Simulation summary

m-HfO<sub>2</sub>, oxygen–hydrogen defect pair (O<sub>i</sub>–H<sub>i</sub>), total spin moment of 0 μB in the +1 charge state and 1 μB in the 0 charge state, with a metastable structure in the 0 charge state; hybrid DFT (HSE06) (remark: one charge is never the lowest (negative U)); configuration coordinate displacement ΔQ for the +1/0 transition: 4.54 amu^½ Å; max. atomic displacement, +1/0: 0.46 Å